Simulation summary

| formula | space group | system | theory | calculated smallest direct gap [eV] |
|---|---|---|---|---|
| Na2Ga2OSe3 | C2 | uniaxial ε_[010] = +1%, ε_⊥ = 0 | PBEsol+D3 | 1.889 |